Q: What does G0W0@ωB97X-D3(BJ)//ωB97X-D3(BJ) give for gaseous Ir(MeCp) (name: (methylcyclopentadienyl)iridium) (remark: not checked against measurements)?
A: The ionization energy of occupied level 1, counted from the highest, degenerate levels grouped is 6.4 eV, the ionization energy of occupied level 2, counted from the highest, degenerate levels grouped is 6.4 eV, the ionization energy of occupied level 3, counted from the highest, degenerate levels grouped is 7.2 eV, the ionization energy of occupied level 4, counted from the highest, degenerate levels grouped is 7.5 eV, the ionization energy of occupied level 5, counted from the highest, degenerate levels grouped is 7.9 eV and the ionization energy of occupied level 6, counted from the highest, degenerate levels grouped is 8.3 eV.

Task: estimate the G0W0@ωB97X-D3(BJ)//ωB97X-D3(BJ) result for gaseous GeH3(SMe) (name: (methanethiolato)germane).
Answer: ionization energy of occupied level 1, counted from the highest, degenerate levels grouped 9.2 eV, ionization energy of occupied level 2, counted from the highest, degenerate levels grouped 10.9 eV, ionization energy of occupied level 3, counted from the highest, degenerate levels grouped 12.2 eV, ionization energy of occupied level 4, counted from the highest, degenerate levels grouped 12.6 eV, ionization energy of occupied level 5, counted from the highest, degenerate levels grouped 13.3 eV and ionization energy of occupied level 6, counted from the highest, degenerate levels grouped 15.2 eV

Task: estimate the G0W0@ωB97X-D3(BJ)//ωB97X-D3(BJ) result for gaseous NbEtF4 (name: ethyltetrafluoroniobium) (remark: not checked against measurements).
Answer: ionization energy of occupied level 1, counted from the highest, degenerate levels grouped 10.9 eV, ionization energy of occupied level 2, counted from the highest, degenerate levels grouped 13.5 eV, ionization energy of occupied level 3, counted from the highest, degenerate levels grouped 13.9 eV, ionization energy of occupied level 4, counted from the highest, degenerate levels grouped 14.7 eV, ionization energy of occupied level 5, counted from the highest, degenerate levels grouped 14.9 eV and ionization energy of occupied level 6, counted from the highest, degenerate levels grouped 15.4 eV

Task: estimate the G0W0@ωB97X-D3(BJ)//ωB97X-D3(BJ) result for gaseous ClO3F (name: fluorotrioxochlorine).
Answer: ionization energy of occupied level 1, counted from the highest, degenerate levels grouped 13.3 eV, ionization energy of occupied level 2, counted from the highest, degenerate levels grouped 14.3 eV, ionization energy of occupied level 3, counted from the highest, degenerate levels grouped 16.1 eV, ionization energy of occupied level 4, counted from the highest, degenerate levels grouped 16.1 eV and ionization energy of occupied level 5, counted from the highest, degenerate levels grouped 17.7 eV

Q: What does G0W0@ωB97X-D3(BJ)//ωB97X-D3(BJ) give for gaseous GeCl3(OEt) (name: trichloro(ethoxy)germane)?
A: The ionization energy of occupied level 1, counted from the highest, degenerate levels grouped is 11.4 eV, the ionization energy of occupied level 2, counted from the highest, degenerate levels grouped is 11.9 eV, the ionization energy of occupied level 3, counted from the highest, degenerate levels grouped is 12.2 eV, the ionization energy of occupied level 4, counted from the highest, degenerate levels grouped is 12.7 eV, the ionization energy of occupied level 5, counted from the highest, degenerate levels grouped is 13.0 eV and the ionization energy of occupied level 6, counted from the highest, degenerate levels grouped is 13.7 eV.

Task: estimate the G0W0@ωB97X-D3(BJ)//ωB97X-D3(BJ) result for gaseous LuI (name: lutetium monoiodide) (remark: not checked against measurements).
Answer: ionization energy of occupied level 1, counted from the highest, degenerate levels grouped 6.9 eV, ionization energy of occupied level 2, counted from the highest, degenerate levels grouped 9.8 eV, ionization energy of occupied level 3, counted from the highest, degenerate levels grouped 10.8 eV, ionization energy of occupied level 4, counted from the highest, degenerate levels grouped 17.7 eV, ionization energy of occupied level 5, counted from the highest, degenerate levels grouped 20.3 eV and ionization energy of occupied level 6, counted from the highest, degenerate levels grouped 37.6 eV

Task: estimate the G0W0@ωB97X-D3(BJ)//ωB97X-D3(BJ) result for gaseous CF3CH=CHF (name: (E)-1,3,3,3-tetrafluoropropene).
Answer: ionization energy of occupied level 1, counted from the highest, degenerate levels grouped 11.3 eV, ionization energy of occupied level 2, counted from the highest, degenerate levels grouped 14.5 eV, ionization energy of occupied level 3, counted from the highest, degenerate levels grouped 14.8 eV, ionization energy of occupied level 4, counted from the highest, degenerate levels grouped 15.4 eV, ionization energy of occupied level 5, counted from the highest, degenerate levels grouped 15.9 eV and ionization energy of occupied level 6, counted from the highest, degenerate levels grouped 17.0 eV

Task: estimate the G0W0@ωB97X-D3(BJ)//ωB97X-D3(BJ) result for gaseous InMe2Cl (name: chlorodimethylindium).
Answer: ionization energy of occupied level 1, counted from the highest, degenerate levels grouped 9.9 eV

Q: What does G0W0@ωB97X-D3(BJ)//ωB97X-D3(BJ) give for gaseous WBr2 (name: tungsten dibromide) (remark: not checked against measurements)?
A: The ionization energy of occupied level 1, counted from the highest, degenerate levels grouped is 8.0 eV, the ionization energy of occupied level 2, counted from the highest, degenerate levels grouped is 9.2 eV, the ionization energy of occupied level 3, counted from the highest, degenerate levels grouped is 9.3 eV, the ionization energy of occupied level 4, counted from the highest, degenerate levels grouped is 11.1 eV, the ionization energy of occupied level 5, counted from the highest, degenerate levels grouped is 11.2 eV and the ionization energy of occupied level 6, counted from the highest, degenerate levels grouped is 11.4 eV.

Task: estimate the G0W0@ωB97X-D3(BJ)//ωB97X-D3(BJ) result for gaseous Y(iPr-fmd)2 (name: bis(N,N'-diisopropylformamidinato)yttrium) (remark: not checked against measurements).
Answer: ionization energy of occupied level 1, counted from the highest, degenerate levels grouped 4.4 eV, ionization energy of occupied level 2, counted from the highest, degenerate levels grouped 7.8 eV, ionization energy of occupied level 3, counted from the highest, degenerate levels grouped 8.0 eV, ionization energy of occupied level 4, counted from the highest, degenerate levels grouped 9.6 eV, ionization energy of occupied level 5, counted from the highest, degenerate levels grouped 10.5 eV and ionization energy of occupied level 6, counted from the highest, degenerate levels grouped 11.0 eV

Q: What does G0W0@ωB97X-D3(BJ)//ωB97X-D3(BJ) give for gaseous Ge(NMe2)3 (name: tris(dimethylamido)germanium) (remark: not checked against measurements)?
A: The ionization energy of occupied level 1, counted from the highest, degenerate levels grouped is 6.7 eV, the ionization energy of occupied level 2, counted from the highest, degenerate levels grouped is 8.0 eV, the ionization energy of occupied level 3, counted from the highest, degenerate levels grouped is 8.5 eV, the ionization energy of occupied level 4, counted from the highest, degenerate levels grouped is 8.9 eV, the ionization energy of occupied level 5, counted from the highest, degenerate levels grouped is 9.7 eV and the ionization energy of occupied level 6, counted from the highest, degenerate levels grouped is 11.5 eV.

Task: estimate the G0W0@ωB97X-D3(BJ)//ωB97X-D3(BJ) result for gaseous Cu(acac) (name: (acetylacetonato)copper) (remark: not checked against measurements).
Answer: ionization energy of occupied level 1, counted from the highest, degenerate levels grouped 8.1 eV, ionization energy of occupied level 2, counted from the highest, degenerate levels grouped 8.5 eV, ionization energy of occupied level 3, counted from the highest, degenerate levels grouped 9.2 eV, ionization energy of occupied level 4, counted from the highest, degenerate levels grouped 9.4 eV, ionization energy of occupied level 5, counted from the highest, degenerate levels grouped 9.7 eV and ionization energy of occupied level 6, counted from the highest, degenerate levels grouped 10.9 eV

Q: What does G0W0@ωB97X-D3(BJ)//ωB97X-D3(BJ) give for gaseous BMe2(OPh) (name: dimethyl(phenoxy)borane)?
A: The ionization energy of occupied level 1, counted from the highest, degenerate levels grouped is 8.9 eV, the ionization energy of occupied level 2, counted from the highest, degenerate levels grouped is 9.4 eV, the ionization energy of occupied level 3, counted from the highest, degenerate levels grouped is 11.0 eV, the ionization energy of occupied level 4, counted from the highest, degenerate levels grouped is 11.6 eV, the ionization energy of occupied level 5, counted from the highest, degenerate levels grouped is 12.7 eV and the ionization energy of occupied level 6, counted from the highest, degenerate levels grouped is 12.9 eV.

Q: What does G0W0@ωB97X-D3(BJ)//ωB97X-D3(BJ) give for gaseous GeF3(NH2) (name: aminotrifluorogermane)?
A: The ionization energy of occupied level 1, counted from the highest, degenerate levels grouped is 11.9 eV, the ionization energy of occupied level 2, counted from the highest, degenerate levels grouped is 15.2 eV, the ionization energy of occupied level 3, counted from the highest, degenerate levels grouped is 15.4 eV, the ionization energy of occupied level 4, counted from the highest, degenerate levels grouped is 15.9 eV, the ionization energy of occupied level 5, counted from the highest, degenerate levels grouped is 17.2 eV and the ionization energy of occupied level 6, counted from the highest, degenerate levels grouped is 18.4 eV.

Task: estimate the G0W0@ωB97X-D3(BJ)//ωB97X-D3(BJ) result for gaseous MoO2H (name: hydridodioxomolybdenum) (remark: not checked against measurements).
Answer: ionization energy of occupied level 1, counted from the highest, degenerate levels grouped 9.2 eV, ionization energy of occupied level 2, counted from the highest, degenerate levels grouped 11.7 eV, ionization energy of occupied level 3, counted from the highest, degenerate levels grouped 11.9 eV, ionization energy of occupied level 4, counted from the highest, degenerate levels grouped 12.7 eV, ionization energy of occupied level 5, counted from the highest, degenerate levels grouped 13.1 eV and ionization energy of occupied level 6, counted from the highest, degenerate levels grouped 13.3 eV

Task: estimate the G0W0@ωB97X-D3(BJ)//ωB97X-D3(BJ) result for gaseous Ir(CO)(N2) (name: carbonyl(dinitrogen)iridium) (remark: not checked against measurements).
Answer: ionization energy of occupied level 1, counted from the highest, degenerate levels grouped 8.0 eV, ionization energy of occupied level 2, counted from the highest, degenerate levels grouped 8.5 eV, ionization energy of occupied level 3, counted from the highest, degenerate levels grouped 8.8 eV, ionization energy of occupied level 4, counted from the highest, degenerate levels grouped 8.9 eV, ionization energy of occupied level 5, counted from the highest, degenerate levels grouped 9.2 eV and ionization energy of occupied level 6, counted from the highest, degenerate levels grouped 9.6 eV

Q: What does G0W0@ωB97X-D3(BJ)//ωB97X-D3(BJ) give for gaseous ZnEt2 (name: diethylzinc (DEZ))?
A: The ionization energy of occupied level 1, counted from the highest, degenerate levels grouped is 8.8 eV.

Q: What does G0W0@ωB97X-D3(BJ)//ωB97X-D3(BJ) give for gaseous i-C3F7 (name: heptafluoroisopropyl radical) (remark: not checked against measurements)?
A: The ionization energy of occupied level 1, counted from the highest, degenerate levels grouped is 11.0 eV, the ionization energy of occupied level 2, counted from the highest, degenerate levels grouped is 14.5 eV, the ionization energy of occupied level 3, counted from the highest, degenerate levels grouped is 16.0 eV, the ionization energy of occupied level 4, counted from the highest, degenerate levels grouped is 16.4 eV, the ionization energy of occupied level 5, counted from the highest, degenerate levels grouped is 16.8 eV and the ionization energy of occupied level 6, counted from the highest, degenerate levels grouped is 17.6 eV.

Task: estimate the G0W0@ωB97X-D3(BJ)//ωB97X-D3(BJ) result for gaseous ScH(vinyl)2 (name: hydridodivinylscandium) (remark: not checked against measurements).
Answer: ionization energy of occupied level 1, counted from the highest, degenerate levels grouped 9.4 eV, ionization energy of occupied level 2, counted from the highest, degenerate levels grouped 9.5 eV, ionization energy of occupied level 3, counted from the highest, degenerate levels grouped 9.9 eV, ionization energy of occupied level 4, counted from the highest, degenerate levels grouped 10.6 eV, ionization energy of occupied level 5, counted from the highest, degenerate levels grouped 10.8 eV and ionization energy of occupied level 6, counted from the highest, degenerate levels grouped 14.1 eV

Q: What does G0W0@ωB97X-D3(BJ)//ωB97X-D3(BJ) give for gaseous InMeCl2 (name: dichloro(methyl)indium)?
A: The ionization energy of occupied level 1, counted from the highest, degenerate levels grouped is 10.9 eV.

Q: What does G0W0@ωB97X-D3(BJ)//ωB97X-D3(BJ) give for gaseous NbBr4 (name: niobium tetrabromide) (remark: not checked against measurements)?
A: The ionization energy of occupied level 1, counted from the highest, degenerate levels grouped is 7.8 eV, the ionization energy of occupied level 2, counted from the highest, degenerate levels grouped is 10.9 eV, the ionization energy of occupied level 3, counted from the highest, degenerate levels grouped is 11.7 eV, the ionization energy of occupied level 4, counted from the highest, degenerate levels grouped is 11.9 eV, the ionization energy of occupied level 5, counted from the highest, degenerate levels grouped is 12.4 eV and the ionization energy of occupied level 6, counted from the highest, degenerate levels grouped is 12.6 eV.

Q: What does G0W0@ωB97X-D3(BJ)//ωB97X-D3(BJ) give for gaseous TiF3(OH) (name: trifluoro(hydroxo)titanium) (remark: not checked against measurements)?
A: The ionization energy of occupied level 1, counted from the highest, degenerate levels grouped is 13.4 eV, the ionization energy of occupied level 2, counted from the highest, degenerate levels grouped is 15.0 eV, the ionization energy of occupied level 3, counted from the highest, degenerate levels grouped is 15.3 eV, the ionization energy of occupied level 4, counted from the highest, degenerate levels grouped is 15.7 eV, the ionization energy of occupied level 5, counted from the highest, degenerate levels grouped is 16.1 eV and the ionization energy of occupied level 6, counted from the highest, degenerate levels grouped is 16.5 eV.

Q: What does G0W0@ωB97X-D3(BJ)//ωB97X-D3(BJ) give for gaseous BClBr2 (name: dibromochloroborane)?
A: The ionization energy of occupied level 1, counted from the highest, degenerate levels grouped is 10.8 eV, the ionization energy of occupied level 2, counted from the highest, degenerate levels grouped is 11.3 eV, the ionization energy of occupied level 3, counted from the highest, degenerate levels grouped is 11.8 eV, the ionization energy of occupied level 4, counted from the highest, degenerate levels grouped is 12.1 eV, the ionization energy of occupied level 5, counted from the highest, degenerate levels grouped is 13.7 eV and the ionization energy of occupied level 6, counted from the highest, degenerate levels grouped is 14.8 eV.

Q: What does G0W0@ωB97X-D3(BJ)//ωB97X-D3(BJ) give for gaseous TaCl5(PMe3) (name: pentachloro(trimethylphosphine)tantalum) (remark: not checked against measurements)?
A: The ionization energy of occupied level 1, counted from the highest, degenerate levels grouped is 9.9 eV, the ionization energy of occupied level 2, counted from the highest, degenerate levels grouped is 10.5 eV, the ionization energy of occupied level 3, counted from the highest, degenerate levels grouped is 11.2 eV, the ionization energy of occupied level 4, counted from the highest, degenerate levels grouped is 12.4 eV, the ionization energy of occupied level 5, counted from the highest, degenerate levels grouped is 12.4 eV and the ionization energy of occupied level 6, counted from the highest, degenerate levels grouped is 12.9 eV.